Computed values

Compound	Space group	Method	ΔH$_{f}$ [eV atom⁻¹]
Li$_{3}$Zn$_{2}$Sn$_{4}$ intermetallic	P6$_{3}$/mmc, #194	DFT (r2SCAN)	-0.28